Simulation summary

[rev-vdW-DF2] adsorbed NH2 on Si-terminated NbSi2(10-12) carrying 5.9 pre-adsorbed N per nm², simulation cell of 1.53 nm² in the surface plane (remark: this method missed its lab check on clean surfaces; the surface itself rearranges; the layer has a lower arrangement that the search missed): formation energy (against NH3(g) and H2(g)) = -1.21 eV, change in adsorption energy from the clean surface (positive if weaker) = 0.06 eV
[RPBE//rev-vdW-DF2] SiHI2 on Si-terminated IrSi(011) (cell axes b < a < c) pre-covered with 8.3 I/nm², simulation cell of 1.57 nm² in the surface plane (remark: the same calculation in rev-vdW-DF2 missed its lab check on clean surfaces; the layer rearranges into a higher form than its reference, and a lower one may exist; an adsorbed state may be short-lived): formation energy (against HI(g), SiH4(g) and H2(g)) = 1.05 eV, change in adsorption energy from the clean surface (positive if weaker) = 3.36 eV
[r²SCAN] fluorine interstitial defect in a-Ga-Zn-O, Ga/Zn = 2/1, site where it relaxes to a fluoride ion in the -1 charge state, F coordinated to Ga (1.92 Å) and Zn (2.09 Å), Fermi level at the CBM, relative to ½F2 (remark: a learned potential made the glass; not checked against measurements; one site in one model): formation energy (charge -1) = -3.68 eV
[HISS] Cl dopant at the O site of amorphous In-Zn-O with cation ratio In:Zn = 2:1, on an O site originally bonded to Zn (1.87 Å), In (2.04 Å), Zn (2.05 Å), EF at the CBM, referenced to ½Cl2 and ½O2 (remark: a learned potential made the glass; not checked against measurements; one site in one model; includes a lasting rearrangement of the glass): formation energy (charge +1) = 0.55 eV
[RPBE//rev-vdW-DF2] C2H5 adsorbed on Rh(111) precovered with 1.9 (Cp) per nm², 1.57 nm² cell (remark: the same calculation in rev-vdW-DF2 missed its lab check on clean surfaces): formation energy (against CH4(g) and H2(g)) = 1.83 eV
[optB88-vdW//rev-vdW-DF2] CH2CHC_ads on iridium (100) (remark: the same calculation in rev-vdW-DF2 missed its lab check): formation energy (against CH4(g) and H2(g)) = 2.23 eV
[optB88-vdW//rev-vdW-DF2] cyclo[C(CH3)(Si)CHCHCHCH] adsorbed on Si-terminated ZrSi2(021) (axes c < a < b) (remark: the same calculation in rev-vdW-DF2 missed its lab check): formation energy (against CH4(g), SiH4(g) and H2(g)) = 5.34 eV
[rev-vdW-DF2] Ni(CH2CHCH)Cp adsorbed on Al-terminated NiAl(100) (remark: this method missed its lab check): formation energy (against Ni(s), CH4(g) and H2(g)) = 6.25 eV